First-principles data

crystal, symmetry, case, theory, remark, result
GeSn2Si, Cm, -, HISS, doubtful, calculated E_g 0.37 eV
Y3Au2Ga, P4/mmm, -, BLYP, -, formation energy -0.84 eV atom⁻¹
Zn3NCl2I, Pm, -, PBEsol, -, m_e* 0.25 mₑ
TaS2, R-3m, biaxially strained by -1.6% in the (0001) plane, HSE06+D3(BJ), -, electronic DOS in a window of about ±0.2 eV centered on the Fermi energy 0.366 states/eV per atom; mean carrier speed at the Fermi energy 6.982 10⁵ m/s; strain energy 7.317 meV per atom; mean in-plane stress σ_∥ (positive = tensile) -4.032 GPa
Ru6MoW, P-6m2, -, PBEsol, -, C33 640.4 GPa; C44 187.4 GPa; Poisson's ratio (Voigt–Reuss–Hill average) 0.266; longitudinal acoustic velocity (polycrystalline average) 6.611 km/s; polycrystalline transverse sound velocity 3.730 km/s; Debye temperature (elastic) 514.7 K
cubic perovskite BaNbO3, Pm-3m, -, PBEsol, -, electron-phonon coupling constant λ 0.199; electron MFP at 300 K 17.79 nm
GaAl2Zn6V3, C2/m, biaxially strained by -0.75% in the (001) plane, PBEsol+DMFT, -, largest long-lived d-shell local moment in the paramagnetic state 0.320 Bohr magnetons; largest instantaneous d-shell magnetic moment 1.954 Bohr magnetons; quasiparticle mass renormalization 1.332
TaLaO4, I41/a, biaxially strained by +1.2% in the (001) plane, HSE06+BSE, doubtful, binding energy of the lowest Q = 0 exciton 0.848 eV; lowest optically allowed excitonic transition energy 5.749 eV; n(589 nm) with excitonic effects 2.102
CdAgLaSb2, P3m1, -, HSE06, -, m_e* 0.28 mₑ
KAsF4, C2, biaxially strained by +1.5% in the (001) plane, r2SCAN, -, mean atomic volume 17.3 Å^3/atom
Ta2GaAlO8, Cm, -, r2SCAN, -, calculated E_g 4.61 eV
CsRbLi2TiSe4, P2, -, HSE06, without LO-TO splitting, highest phonon wavenumber at q = 0 (without LO–TO splitting) 418 1/cm